Relaxed structures from a DFT study of adsorbed atomic Cl on the (110) surface of RuAl (Pm-3m); unreconstructed, with the step along [1-11], on the vicinal (5 4 -1) surface with terraces 10.9 Å wide, one Cl per 10.3 Å of step

They can include metastable forms, forms that only their symmetry keeps from distorting, and reference structures, such as a clean host or a free molecule. Many lattices were held, and may come from another functional.

A slab (46 Al, 1 Cl and 46 Ru atoms), relaxed in PBEsol with the first 44 atoms held:
93
Lattice="10.3147 0 0 0 11.1412 0 0 0 24.1" pbc="T T F"
Al 0.86 7.162 5.496
Ru 3.438 7.162 5.496
Al 6.017 7.162 5.496
Ru 8.596 7.162 5.496
Ru 1.719 9.55 5.955
Al 4.298 9.55 5.955
Ru 6.876 9.55 5.955
Al 9.455 9.55 5.955
Ru 0 0.796 6.415
Al 2.579 0.796 6.415
Ru 5.157 0.796 6.415
Al 7.736 0.796 6.415
Al 0.86 3.183 6.874
Ru 3.438 3.183 6.874
Al 6.017 3.183 6.874
Ru 8.596 3.183 6.874
Ru 1.719 5.571 7.334
Al 4.298 5.571 7.334
Ru 6.876 5.571 7.334
Al 9.455 5.571 7.334
Ru 0 7.958 7.793
Al 2.579 7.958 7.793
Ru 5.157 7.958 7.793
Al 7.736 7.958 7.793
Al 0.86 10.345 8.253
Ru 3.438 10.345 8.253
Al 6.017 10.345 8.253
Ru 8.596 10.345 8.253
Ru 1.719 1.592 8.712
Al 4.298 1.592 8.712
Ru 6.876 1.592 8.712
Al 9.455 1.592 8.712
Ru 0 3.979 9.172
Al 2.579 3.979 9.172
Ru 5.157 3.979 9.172
Al 7.736 3.979 9.172
Al 0.86 6.366 9.631
Ru 3.438 6.366 9.631
Al 6.017 6.366 9.631
Ru 8.596 6.366 9.631
Ru 1.719 8.754 10.091
Al 4.298 8.754 10.091
Ru 6.876 8.754 10.091
Al 9.455 8.754 10.091
Ru 0.003 11.128 10.543
Al 2.577 11.134 10.533
Ru 5.153 11.136 10.538
Al 7.735 11.137 10.53
Al 0.856 2.374 10.976
Ru 3.435 2.381 10.979
Al 6.014 2.377 10.972
Ru 8.593 2.379 10.978
Ru 1.682 4.774 11.461
Al 4.256 4.788 11.487
Ru 6.836 4.78 11.467
Al 9.415 4.783 11.492
Al 7.719 7.149 11.927
Al 2.555 7.157 11.927
Ru 5.127 7.155 11.925
Ru 10.291 7.152 11.923
Al 0.828 9.517 12.426
Ru 3.403 9.546 12.378
Al 5.987 9.538 12.362
Ru 8.565 9.55 12.365
Ru 1.694 0.772 12.809
Al 4.279 0.788 12.824
Ru 6.855 0.782 12.801
Al 9.438 0.772 12.818
Al 7.744 3.146 13.198
Ru 0.007 3.163 13.24
Al 2.585 3.158 13.196
Ru 5.168 3.178 13.233
Al 0.765 5.585 13.779
Al 5.924 5.605 13.787
Ru 8.477 5.544 13.885
Ru 3.32 5.582 13.858
Al 9.398 7.923 14.175
Al 4.276 7.95 14.216
Ru 6.855 7.986 14.187
Ru 1.686 7.937 14.294
Ru 5.167 10.33 14.636
Ru 10.283 10.298 14.726
Al 2.631 10.405 14.663
Al 7.741 10.352 14.665
Al 0.796 1.544 15.086
Al 5.952 1.557 15.082
Ru 8.547 1.615 15.062
Ru 3.388 1.659 15.076
Ru 1.861 3.887 15.431
Ru 7.028 3.886 15.431
Al 9.617 3.906 15.522
Al 4.462 3.96 15.496
Cl 1.299 9.115 16.356

A slab (46 Al, 1 Cl and 46 Ru atoms), relaxed in PBEsol with the first 44 atoms held:
93
Lattice="10.3147 0 0 0 11.1412 0 0 0 24.1" pbc="T T F"
Al 0.86 7.162 5.496
Ru 3.438 7.162 5.496
Al 6.017 7.162 5.496
Ru 8.596 7.162 5.496
Ru 1.719 9.55 5.955
Al 4.298 9.55 5.955
Ru 6.876 9.55 5.955
Al 9.455 9.55 5.955
Ru 0 0.796 6.415
Al 2.579 0.796 6.415
Ru 5.157 0.796 6.415
Al 7.736 0.796 6.415
Al 0.86 3.183 6.874
Ru 3.438 3.183 6.874
Al 6.017 3.183 6.874
Ru 8.596 3.183 6.874
Ru 1.719 5.571 7.334
Al 4.298 5.571 7.334
Ru 6.876 5.571 7.334
Al 9.455 5.571 7.334
Ru 0 7.958 7.793
Al 2.579 7.958 7.793
Ru 5.157 7.958 7.793
Al 7.736 7.958 7.793
Al 0.86 10.345 8.253
Ru 3.438 10.345 8.253
Al 6.017 10.345 8.253
Ru 8.596 10.345 8.253
Ru 1.719 1.592 8.712
Al 4.298 1.592 8.712
Ru 6.876 1.592 8.712
Al 9.455 1.592 8.712
Ru 0 3.979 9.172
Al 2.579 3.979 9.172
Ru 5.157 3.979 9.172
Al 7.736 3.979 9.172
Al 0.86 6.366 9.631
Ru 3.438 6.366 9.631
Al 6.017 6.366 9.631
Ru 8.596 6.366 9.631
Ru 1.719 8.754 10.091
Al 4.298 8.754 10.091
Ru 6.876 8.754 10.091
Al 9.455 8.754 10.091
Al 2.575 11.135 10.538
Ru 5.15 11.137 10.541
Al 7.734 11.131 10.529
Ru 10.308 11.136 10.538
Al 0.856 2.377 10.979
Ru 3.427 2.384 10.992
Al 6.011 2.378 10.972
Ru 8.592 2.376 10.977
Ru 1.678 4.771 11.473
Al 4.253 4.786 11.498
Ru 6.84 4.784 11.462
Al 9.418 4.78 11.498
Al 2.561 7.149 11.917
Al 7.721 7.148 11.927
Ru 10.291 7.149 11.93
Ru 5.129 7.161 11.913
Al 0.834 9.54 12.364
Ru 3.411 9.544 12.38
Al 5.99 9.533 12.368
Ru 8.565 9.54 12.369
Ru 1.702 0.784 12.817
Al 4.275 0.788 12.831
Ru 6.855 0.768 12.795
Al 9.436 0.775 12.823
Al 7.756 3.14 13.183
Ru 5.178 3.162 13.237
Ru 0.019 3.159 13.253
Al 2.609 3.156 13.258
Al 0.777 5.58 13.81
Al 5.915 5.612 13.766
Ru 8.469 5.549 13.888
Ru 3.318 5.602 13.88
Al 9.453 7.92 14.223
Ru 1.729 7.981 14.181
Al 4.307 7.955 14.226
Ru 6.887 7.979 14.191
Ru 5.146 10.331 14.634
Ru 10.295 10.306 14.633
Al 2.569 10.365 14.678
Al 7.726 10.359 14.672
Al 0.77 1.513 15.101
Al 5.958 1.544 15.082
Ru 8.536 1.635 15.075
Ru 3.443 1.628 15.152
Ru 7.036 3.886 15.4
Ru 1.856 3.889 15.484
Al 9.62 3.926 15.521
Al 4.463 3.969 15.477
Cl 2.015 2.03 17.119

A slab (46 Al, 1 Cl and 46 Ru atoms), relaxed in PBEsol with the first 44 atoms held:
93
Lattice="10.3147 0 0 0 11.1412 0 0 0 24.1" pbc="T T F"
Al 0.86 7.162 5.496
Ru 3.438 7.162 5.496
Al 6.017 7.162 5.496
Ru 8.596 7.162 5.496
Ru 1.719 9.55 5.955
Al 4.298 9.55 5.955
Ru 6.876 9.55 5.955
Al 9.455 9.55 5.955
Ru 0 0.796 6.415
Al 2.579 0.796 6.415
Ru 5.157 0.796 6.415
Al 7.736 0.796 6.415
Al 0.86 3.183 6.874
Ru 3.438 3.183 6.874
Al 6.017 3.183 6.874
Ru 8.596 3.183 6.874
Ru 1.719 5.571 7.334
Al 4.298 5.571 7.334
Ru 6.876 5.571 7.334
Al 9.455 5.571 7.334
Ru 0 7.958 7.793
Al 2.579 7.958 7.793
Ru 5.157 7.958 7.793
Al 7.736 7.958 7.793
Al 0.86 10.345 8.253
Ru 3.438 10.345 8.253
Al 6.017 10.345 8.253
Ru 8.596 10.345 8.253
Ru 1.719 1.592 8.712
Al 4.298 1.592 8.712
Ru 6.876 1.592 8.712
Al 9.455 1.592 8.712
Ru 0 3.979 9.172
Al 2.579 3.979 9.172
Ru 5.157 3.979 9.172
Al 7.736 3.979 9.172
Al 0.86 6.366 9.631
Ru 3.438 6.366 9.631
Al 6.017 6.366 9.631
Ru 8.596 6.366 9.631
Ru 1.719 8.754 10.091
Al 4.298 8.754 10.091
Ru 6.876 8.754 10.091
Al 9.455 8.754 10.091
Al 2.574 11.134 10.537
Ru 5.148 11.135 10.536
Al 7.732 11.133 10.532
Ru 10.307 11.139 10.535
Al 0.854 2.373 10.98
Ru 3.428 2.383 10.982
Al 6.01 2.375 10.975
Ru 8.586 2.379 10.986
Ru 1.676 4.776 11.468
Al 4.253 4.785 11.491
Ru 6.834 4.776 11.468
Al 9.411 4.784 11.488
Al 2.56 7.147 11.928
Al 7.717 7.148 11.929
Ru 5.128 7.154 11.918
Ru 10.288 7.154 11.926
Al 0.825 9.542 12.355
Ru 3.402 9.544 12.392
Al 5.984 9.532 12.371
Ru 8.563 9.543 12.371
Ru 1.7 0.772 12.821
Al 4.276 0.787 12.816
Ru 6.848 0.769 12.803
Al 9.433 0.774 12.829
Al 7.741 3.135 13.211
Ru 0.002 3.168 13.24
Al 2.585 3.153 13.217
Ru 5.163 3.172 13.236
Al 0.771 5.578 13.787
Al 5.921 5.601 13.775
Ru 8.482 5.54 13.877
Ru 3.327 5.567 13.879
Al 4.277 7.949 14.202
Al 9.4 7.911 14.212
Ru 1.657 7.973 14.169
Ru 6.852 7.976 14.192
Ru 10.28 10.284 14.628
Ru 5.17 10.381 14.64
Al 2.575 10.366 14.672
Al 7.73 10.357 14.678
Al 0.815 1.551 15.065
Ru 3.458 1.648 15.079
Al 6.01 1.592 15.08
Ru 8.574 1.622 15.089
Ru 1.855 3.886 15.447
Ru 7.029 3.926 15.432
Al 9.62 3.911 15.531
Al 4.461 3.953 15.509
Cl 2.558 9.946 16.85

A slab (46 Al, 1 Cl and 46 Ru atoms), relaxed in PBEsol with the first 44 atoms held:
93
Lattice="10.3147 0 0 0 11.1412 0 0 0 24.1" pbc="T T F"
Al 0.86 7.162 5.496
Ru 3.438 7.162 5.496
Al 6.017 7.162 5.496
Ru 8.596 7.162 5.496
Ru 1.719 9.55 5.955
Al 4.298 9.55 5.955
Ru 6.876 9.55 5.955
Al 9.455 9.55 5.955
Ru 0 0.796 6.415
Al 2.579 0.796 6.415
Ru 5.157 0.796 6.415
Al 7.736 0.796 6.415
Al 0.86 3.183 6.874
Ru 3.438 3.183 6.874
Al 6.017 3.183 6.874
Ru 8.596 3.183 6.874
Ru 1.719 5.571 7.334
Al 4.298 5.571 7.334
Ru 6.876 5.571 7.334
Al 9.455 5.571 7.334
Ru 0 7.958 7.793
Al 2.579 7.958 7.793
Ru 5.157 7.958 7.793
Al 7.736 7.958 7.793
Al 0.86 10.345 8.253
Ru 3.438 10.345 8.253
Al 6.017 10.345 8.253
Ru 8.596 10.345 8.253
Ru 1.719 1.592 8.712
Al 4.298 1.592 8.712
Ru 6.876 1.592 8.712
Al 9.455 1.592 8.712
Ru 0 3.979 9.172
Al 2.579 3.979 9.172
Ru 5.157 3.979 9.172
Al 7.736 3.979 9.172
Al 0.86 6.366 9.631
Ru 3.438 6.366 9.631
Al 6.017 6.366 9.631
Ru 8.596 6.366 9.631
Ru 1.719 8.754 10.091
Al 4.298 8.754 10.091
Ru 6.876 8.754 10.091
Al 9.455 8.754 10.091
Al 2.574 0.002 10.53
Ru 5.152 11.14 10.538
Al 7.736 11.13 10.532
Ru 10.31 11.135 10.54
Al 0.859 2.38 10.978
Ru 3.428 2.389 10.998
Al 6.013 2.379 10.976
Ru 8.592 2.38 10.978
Ru 1.699 4.779 11.461
Al 4.264 4.79 11.492
Ru 6.848 4.78 11.454
Al 9.422 4.785 11.489
Ru 5.132 7.153 11.914
Al 7.726 7.152 11.919
Ru 10.296 7.163 11.924
Al 2.567 7.154 11.972
Al 0.845 9.541 12.384
Al 5.999 9.537 12.366
Ru 8.577 9.544 12.384
Ru 3.408 9.557 12.355
Ru 1.701 0.792 12.806
Al 4.279 0.792 12.824
Ru 6.86 0.779 12.798
Al 9.44 0.78 12.827
Ru 0.009 3.159 13.241
Ru 5.169 3.185 13.235
Al 7.747 3.154 13.198
Al 2.595 3.192 13.263
Al 0.754 5.555 13.706
Al 5.945 5.603 13.774
Ru 8.484 5.572 13.882
Ru 3.389 5.631 13.985
Al 9.499 7.935 14.245
Al 4.364 8.021 14.163
Ru 6.928 7.977 14.185
Ru 1.751 7.962 14.286
Ru 0.004 10.352 14.642
Ru 5.168 10.359 14.639
Al 2.58 10.346 14.665
Al 7.748 10.368 14.681
Al 0.825 1.58 15.11
Ru 3.404 1.588 15.086
Al 5.977 1.559 15.077
Ru 8.561 1.641 15.081
Ru 7.023 3.894 15.425
Al 4.455 3.831 15.517
Ru 1.821 3.943 15.498
Al 9.61 3.957 15.514
Cl 2.246 6.311 16.001

A slab (46 Al, 1 Cl and 46 Ru atoms), relaxed in PBEsol with the first 44 atoms held:
93
Lattice="10.3147 0 0 0 11.1412 0 0 0 24.1" pbc="T T F"
Al 0.86 7.162 5.496
Ru 3.438 7.162 5.496
Al 6.017 7.162 5.496
Ru 8.596 7.162 5.496
Ru 1.719 9.55 5.955
Al 4.298 9.55 5.955
Ru 6.876 9.55 5.955
Al 9.455 9.55 5.955
Ru 0 0.796 6.415
Al 2.579 0.796 6.415
Ru 5.157 0.796 6.415
Al 7.736 0.796 6.415
Al 0.86 3.183 6.874
Ru 3.438 3.183 6.874
Al 6.017 3.183 6.874
Ru 8.596 3.183 6.874
Ru 1.719 5.571 7.334
Al 4.298 5.571 7.334
Ru 6.876 5.571 7.334
Al 9.455 5.571 7.334
Ru 0 7.958 7.793
Al 2.579 7.958 7.793
Ru 5.157 7.958 7.793
Al 7.736 7.958 7.793
Al 0.86 10.345 8.253
Ru 3.438 10.345 8.253
Al 6.017 10.345 8.253
Ru 8.596 10.345 8.253
Ru 1.719 1.592 8.712
Al 4.298 1.592 8.712
Ru 6.876 1.592 8.712
Al 9.455 1.592 8.712
Ru 0 3.979 9.172
Al 2.579 3.979 9.172
Ru 5.157 3.979 9.172
Al 7.736 3.979 9.172
Al 0.86 6.366 9.631
Ru 3.438 6.366 9.631
Al 6.017 6.366 9.631
Ru 8.596 6.366 9.631
Ru 1.719 8.754 10.091
Al 4.298 8.754 10.091
Ru 6.876 8.754 10.091
Al 9.455 8.754 10.091
Al 2.574 11.135 10.533
Ru 5.145 11.137 10.544
Al 7.729 11.131 10.532
Ru 10.305 11.135 10.536
Al 0.856 2.374 10.981
Ru 3.43 2.383 10.991
Al 6.008 2.377 10.981
Ru 8.591 2.375 10.971
Ru 1.682 4.775 11.471
Al 4.254 4.783 11.495
Ru 6.835 4.781 11.462
Al 9.412 4.784 11.489
Al 2.561 7.143 11.922
Al 7.721 7.147 11.925
Ru 10.29 7.15 11.927
Ru 5.129 7.157 11.915
Al 0.829 9.532 12.369
Ru 3.41 9.533 12.37
Al 5.989 9.53 12.369
Ru 8.565 9.541 12.375
Ru 1.699 0.767 12.804
Al 4.262 0.778 12.848
Ru 6.849 0.766 12.802
Al 9.432 0.779 12.825
Al 2.577 3.131 13.24
Al 7.736 3.137 13.172
Ru -0.001 3.179 13.238
Ru 5.158 3.168 13.254
Al 0.773 5.58 13.805
Al 5.924 5.61 13.768
Ru 3.327 5.568 13.881
Ru 8.469 5.553 13.882
Al 4.299 7.931 14.219
Al 9.455 7.925 14.226
Ru 1.725 7.967 14.184
Ru 6.883 7.976 14.188
Ru 5.143 10.308 14.639
Ru 10.292 10.314 14.637
Al 2.567 10.357 14.671
Al 7.726 10.362 14.684
Al 0.765 1.538 15.05
Al 5.93 1.532 15.075
Ru 3.347 1.596 15.137
Ru 8.517 1.646 15.07
Ru 7.056 3.884 15.393
Ru 1.826 3.861 15.478
Al 9.641 3.932 15.525
Al 4.514 3.984 15.498
Cl 3.272 3.122 17.271

A slab (46 Al, 1 Cl and 46 Ru atoms), relaxed in PBEsol with the first 44 atoms held:
93
Lattice="10.3147 0 0 0 11.1412 0 0 0 24.1" pbc="T T F"
Al 0.86 7.162 5.496
Ru 3.438 7.162 5.496
Al 6.017 7.162 5.496
Ru 8.596 7.162 5.496
Ru 1.719 9.55 5.955
Al 4.298 9.55 5.955
Ru 6.876 9.55 5.955
Al 9.455 9.55 5.955
Ru 0 0.796 6.415
Al 2.579 0.796 6.415
Ru 5.157 0.796 6.415
Al 7.736 0.796 6.415
Al 0.86 3.183 6.874
Ru 3.438 3.183 6.874
Al 6.017 3.183 6.874
Ru 8.596 3.183 6.874
Ru 1.719 5.571 7.334
Al 4.298 5.571 7.334
Ru 6.876 5.571 7.334
Al 9.455 5.571 7.334
Ru 0 7.958 7.793
Al 2.579 7.958 7.793
Ru 5.157 7.958 7.793
Al 7.736 7.958 7.793
Al 0.86 10.345 8.253
Ru 3.438 10.345 8.253
Al 6.017 10.345 8.253
Ru 8.596 10.345 8.253
Ru 1.719 1.592 8.712
Al 4.298 1.592 8.712
Ru 6.876 1.592 8.712
Al 9.455 1.592 8.712
Ru 0 3.979 9.172
Al 2.579 3.979 9.172
Ru 5.157 3.979 9.172
Al 7.736 3.979 9.172
Al 0.86 6.366 9.631
Ru 3.438 6.366 9.631
Al 6.017 6.366 9.631
Ru 8.596 6.366 9.631
Ru 1.719 8.754 10.091
Al 4.298 8.754 10.091
Ru 6.876 8.754 10.091
Al 9.455 8.754 10.091
Al 2.575 11.137 10.529
Ru 5.151 11.139 10.54
Al 7.734 11.13 10.532
Ru 10.308 11.137 10.537
Al 0.855 2.379 10.977
Ru 3.427 2.386 10.99
Al 6.004 2.386 10.989
Ru 8.588 2.378 10.973
Ru 1.682 4.779 11.466
Al 4.26 4.785 11.494
Ru 6.837 4.786 11.467
Al 9.412 4.789 11.492
Al 2.569 7.153 11.919
Ru 5.136 7.159 11.92
Al 7.727 7.152 11.925
Ru 10.295 7.154 11.929
Al 0.833 9.539 12.377
Ru 3.412 9.546 12.361
Al 5.993 9.537 12.373
Ru 8.569 9.545 12.38
Ru 1.703 0.783 12.799
Al 4.281 0.782 12.826
Ru 6.858 0.775 12.8
Al 9.438 0.786 12.821
Al 7.739 3.149 13.185
Ru 0.002 3.176 13.238
Al 2.574 3.168 13.236
Ru 5.157 3.179 13.267
Al 0.788 5.565 13.792
Al 5.928 5.604 13.785
Ru 3.344 5.582 13.855
Ru 8.483 5.567 13.891
Ru 1.735 7.961 14.182
Al 4.312 7.951 14.212
Ru 6.896 7.976 14.189
Al 9.474 7.951 14.231
Ru 5.145 10.329 14.647
Ru 10.302 10.359 14.645
Al 2.568 10.345 14.661
Al 7.727 10.362 14.681
Al 5.957 1.546 15.086
Al 0.815 1.592 15.067
Ru 3.397 1.604 15.061
Ru 8.548 1.64 15.076
Ru 7.051 3.881 15.408
Ru 1.85 3.911 15.521
Al 9.639 3.933 15.52
Al 4.491 3.941 15.563
Cl 3.194 4.439 17.391

A slab (46 Al, 1 Cl and 46 Ru atoms), relaxed in PBEsol with the first 44 atoms held:
93
Lattice="10.3147 0 0 0 11.1412 0 0 0 24.1" pbc="T T F"
Al 0.86 7.162 5.496
Ru 3.438 7.162 5.496
Al 6.017 7.162 5.496
Ru 8.596 7.162 5.496
Ru 1.719 9.55 5.955
Al 4.298 9.55 5.955
Ru 6.876 9.55 5.955
Al 9.455 9.55 5.955
Ru 0 0.796 6.415
Al 2.579 0.796 6.415
Ru 5.157 0.796 6.415
Al 7.736 0.796 6.415
Al 0.86 3.183 6.874
Ru 3.438 3.183 6.874
Al 6.017 3.183 6.874
Ru 8.596 3.183 6.874
Ru 1.719 5.571 7.334
Al 4.298 5.571 7.334
Ru 6.876 5.571 7.334
Al 9.455 5.571 7.334
Ru 0 7.958 7.793
Al 2.579 7.958 7.793
Ru 5.157 7.958 7.793
Al 7.736 7.958 7.793
Al 0.86 10.345 8.253
Ru 3.438 10.345 8.253
Al 6.017 10.345 8.253
Ru 8.596 10.345 8.253
Ru 1.719 1.592 8.712
Al 4.298 1.592 8.712
Ru 6.876 1.592 8.712
Al 9.455 1.592 8.712
Ru 0 3.979 9.172
Al 2.579 3.979 9.172
Ru 5.157 3.979 9.172
Al 7.736 3.979 9.172
Al 0.86 6.366 9.631
Ru 3.438 6.366 9.631
Al 6.017 6.366 9.631
Ru 8.596 6.366 9.631
Ru 1.719 8.754 10.091
Al 4.298 8.754 10.091
Ru 6.876 8.754 10.091
Al 9.455 8.754 10.091
Al 2.573 11.131 10.528
Ru 5.148 11.134 10.536
Al 7.731 11.131 10.534
Ru 10.301 11.138 10.544
Al 0.855 2.377 10.98
Ru 3.434 2.376 10.978
Al 6.015 2.371 10.978
Ru 8.595 2.368 10.982
Ru 1.673 4.779 11.467
Al 4.248 4.775 11.498
Ru 6.83 4.774 11.46
Al 9.405 4.784 11.495
Al 2.555 7.139 11.928
Ru 5.123 7.147 11.916
Al 7.718 7.14 11.919
Ru 10.282 7.158 11.926
Al 0.813 9.543 12.367
Ru 3.397 9.531 12.366
Al 5.975 9.529 12.363
Ru 8.559 9.539 12.381
Ru 1.696 0.765 12.795
Al 4.279 0.768 12.821
Ru 6.863 0.764 12.813
Al 9.441 0.772 12.875
Al 2.59 3.136 13.198
Al 7.745 3.134 13.18
Ru 0 3.173 13.247
Ru 5.17 3.154 13.246
Al 0.752 5.613 13.781
Al 5.903 5.574 13.773
Ru 3.309 5.546 13.901
Ru 8.453 5.553 13.902
Al 4.271 7.916 14.221
Ru 6.854 7.945 14.171
Al 9.432 7.942 14.228
Ru 1.698 8.005 14.176
Ru 5.119 10.301 14.638
Al 7.657 10.304 14.641
Ru 0.011 10.338 14.744
Al 2.565 10.37 14.675
Al 0.874 1.599 15.045
Al 5.976 1.512 15.084
Ru 3.426 1.619 15.082
Ru 8.594 1.647 15.179
Ru 1.898 3.923 15.422
Ru 7.072 3.859 15.401
Al 4.5 3.898 15.536
Al 9.663 3.946 15.535
Cl 8.935 10.895 16.644

A slab (46 Al, 1 Cl and 46 Ru atoms), relaxed in PBEsol with the first 44 atoms held:
93
Lattice="10.3147 0 0 0 11.1412 0 0 0 24.1" pbc="T T F"
Al 0.86 7.162 5.496
Ru 3.438 7.162 5.496
Al 6.017 7.162 5.496
Ru 8.596 7.162 5.496
Ru 1.719 9.55 5.955
Al 4.298 9.55 5.955
Ru 6.876 9.55 5.955
Al 9.455 9.55 5.955
Ru 0 0.796 6.415
Al 2.579 0.796 6.415
Ru 5.157 0.796 6.415
Al 7.736 0.796 6.415
Al 0.86 3.183 6.874
Ru 3.438 3.183 6.874
Al 6.017 3.183 6.874
Ru 8.596 3.183 6.874
Ru 1.719 5.571 7.334
Al 4.298 5.571 7.334
Ru 6.876 5.571 7.334
Al 9.455 5.571 7.334
Ru 0 7.958 7.793
Al 2.579 7.958 7.793
Ru 5.157 7.958 7.793
Al 7.736 7.958 7.793
Al 0.86 10.345 8.253
Ru 3.438 10.345 8.253
Al 6.017 10.345 8.253
Ru 8.596 10.345 8.253
Ru 1.719 1.592 8.712
Al 4.298 1.592 8.712
Ru 6.876 1.592 8.712
Al 9.455 1.592 8.712
Ru 0 3.979 9.172
Al 2.579 3.979 9.172
Ru 5.157 3.979 9.172
Al 7.736 3.979 9.172
Al 0.86 6.366 9.631
Ru 3.438 6.366 9.631
Al 6.017 6.366 9.631
Ru 8.596 6.366 9.631
Ru 1.719 8.754 10.091
Al 4.298 8.754 10.091
Ru 6.876 8.754 10.091
Al 9.455 8.754 10.091
Al 2.578 11.136 10.532
Ru 5.156 11.136 10.533
Al 7.739 11.135 10.534
Ru 10.313 11.127 10.541
Al 0.859 2.378 10.974
Ru 3.439 2.382 10.978
Al 6.02 2.375 10.974
Ru 8.6 2.381 10.978
Ru 1.681 4.782 11.471
Al 4.257 4.788 11.492
Ru 6.837 4.777 11.461
Al 9.416 4.791 11.492
Al 7.723 7.144 11.923
Al 2.563 7.155 11.93
Ru 5.134 7.157 11.92
Ru 10.294 7.164 11.935
Al 0.845 9.539 12.419
Ru 3.413 9.54 12.361
Al 5.993 9.544 12.363
Ru 8.576 9.541 12.379
Ru 1.7 0.784 12.8
Al 4.287 0.78 12.825
Ru 6.865 0.777 12.804
Al 9.45 0.775 12.824
Al 7.748 3.139 13.189
Ru 0.01 3.178 13.238
Al 2.592 3.152 13.197
Ru 5.171 3.169 13.235
Al 0.76 5.611 13.79
Al 5.914 5.595 13.774
Ru 8.467 5.54 13.888
Ru 3.315 5.565 13.883
Al 4.272 7.948 14.216
Al 9.375 7.904 14.2
Ru 6.842 7.977 14.177
Ru 1.739 7.997 14.272
Ru 5.169 10.319 14.639
Al 2.626 10.403 14.637
Ru 0.03 10.336 14.73
Al 7.75 10.356 14.672
Al 5.965 1.546 15.086
Al 0.814 1.559 15.08
Ru 3.399 1.649 15.079
Ru 8.56 1.63 15.065
Ru 1.882 3.907 15.422
Ru 7.052 3.894 15.417
Al 4.484 3.933 15.511
Al 9.64 3.926 15.522
Cl 0.339 8.421 16.198

A slab (46 Al, 1 Cl and 46 Ru atoms), relaxed in PBEsol with the first 44 atoms held:
93
Lattice="10.3147 0 0 0 11.1412 0 0 0 24.1" pbc="T T F"
Al 0.86 7.162 5.496
Ru 3.438 7.162 5.496
Al 6.017 7.162 5.496
Ru 8.596 7.162 5.496
Ru 1.719 9.55 5.955
Al 4.298 9.55 5.955
Ru 6.876 9.55 5.955
Al 9.455 9.55 5.955
Ru 0 0.796 6.415
Al 2.579 0.796 6.415
Ru 5.157 0.796 6.415
Al 7.736 0.796 6.415
Al 0.86 3.183 6.874
Ru 3.438 3.183 6.874
Al 6.017 3.183 6.874
Ru 8.596 3.183 6.874
Ru 1.719 5.571 7.334
Al 4.298 5.571 7.334
Ru 6.876 5.571 7.334
Al 9.455 5.571 7.334
Ru 0 7.958 7.793
Al 2.579 7.958 7.793
Ru 5.157 7.958 7.793
Al 7.736 7.958 7.793
Al 0.86 10.345 8.253
Ru 3.438 10.345 8.253
Al 6.017 10.345 8.253
Ru 8.596 10.345 8.253
Ru 1.719 1.592 8.712
Al 4.298 1.592 8.712
Ru 6.876 1.592 8.712
Al 9.455 1.592 8.712
Ru 0 3.979 9.172
Al 2.579 3.979 9.172
Ru 5.157 3.979 9.172
Al 7.736 3.979 9.172
Al 0.86 6.366 9.631
Ru 3.438 6.366 9.631
Al 6.017 6.366 9.631
Ru 8.596 6.366 9.631
Ru 1.719 8.754 10.091
Al 4.298 8.754 10.091
Ru 6.876 8.754 10.091
Al 9.455 8.754 10.091
Al 2.569 11.132 10.534
Ru 5.139 11.131 10.541
Al 7.723 11.137 10.533
Ru 10.3 11.136 10.537
Al 0.854 2.376 10.975
Ru 3.434 2.379 10.98
Al 6.012 2.371 10.976
Ru 8.592 2.382 10.98
Ru 1.677 4.778 11.46
Al 4.252 4.787 11.492
Ru 6.833 4.774 11.464
Al 9.411 4.79 11.496
Al 2.569 7.141 11.921
Al 7.729 7.138 11.923
Ru 5.142 7.153 11.914
Ru 10.297 7.159 11.93
Al 0.818 9.544 12.368
Ru 3.399 9.538 12.407
Al 5.978 9.547 12.382
Ru 8.552 9.537 12.368
Ru 1.689 0.785 12.797
Al 4.281 0.776 12.836
Ru 6.848 0.773 12.807
Al 9.427 0.773 12.83
Al 2.58 3.147 13.192
Al 7.737 3.148 13.2
Ru 0 3.163 13.241
Ru 5.159 3.17 13.238
Al 0.76 5.577 13.77
Al 5.927 5.589 13.782
Ru 8.483 5.55 13.893
Ru 3.315 5.555 13.888
Al 4.306 7.905 14.187
Al 9.44 7.931 14.216
Ru 1.685 7.955 14.17
Ru 6.882 7.968 14.169
Ru 10.286 10.317 14.645
Ru 5.146 10.336 14.688
Al 2.522 10.395 14.659
Al 7.711 10.366 14.664
Al 0.78 1.538 15.088
Al 5.942 1.551 15.071
Ru 8.531 1.635 15.083
Ru 3.368 1.653 15.072
Ru 1.866 3.885 15.423
Ru 7.026 3.879 15.438
Al 4.469 3.937 15.514
Al 9.624 3.922 15.523
Cl 3.796 9.05 16.324
